Computed values

Task: estimate the a calculation of effective masses (r²SCAN on HSE06's structure, without spin-orbit coupling) result for zinc cyanamide (space group I-4m2).
Answer: energy separation to the next band at the valence band maximum 0.00 eV

Q: What does a calculation of effective masses (r²SCAN on HSE06's structure, without spin-orbit coupling) give for BN (space group R3m)?
A: The energy separation to the next band at the valence band maximum is 0.00 eV.